DFT results

titanium silicide (Ti3Si) [I-42m] by r²SCAN (remark: the magnetic order is undecided) → highest magnetic moment on any atom 0.36 μB, magnetization 0.00 T, unsigned degree of spin polarisation at E_F 0.00 %
barium manganese scandium sulfide (BaMnSc2S5) [P6_3/mmc] by r²SCAN → highest magnetic moment on any atom 3.98 μB, magnetization 0.00 T, unsigned degree of spin polarisation at E_F 0.00 %, energy by which FM order is favored over the best competing order -98 meV per magnetic atom